Within DFT-LDA, a neutral Si-on-Ni antisite in NiSi2 [Fm-3m] (24-atom cell) is found to have an average outward displacement of the defect's nearest neighbors of 0.078 Å and a largest displacement of a host atom of 0.078 Å.

Within DFT (PBE), a neutral Ta monovacancy (VTa) in rhombohedral Li<sub>2</sub>TaNbO<sub>6</sub> [R3, #146] (40-atom supercell, referenced to the pure elements) is found to have an E<sub>form</sub> of 17.29 eV.

Within DFT-LDA, an orthorhombic GeSiO<sub>4</sub>(100) slab [Pmn2<sub>1</sub>, #31] (film thickness 5.5 Å) is found to have an E<sub>vac</sub> − E<sub>VBM</sub> of 8.30 eV.

A neutral In-on-As antisite (InAs) (next to 2 Ga and 2 In) in monoclinic In<sub>2</sub>GaAsSb<sub>2</sub> [Pm, #6] (24-atom supercell, referenced to the pure elements) was studied in DFT (PBEsol) (remark: doubtful: it includes the strain energy of another functional's geometry), where its E<sub>form</sub> equals 1.26 eV.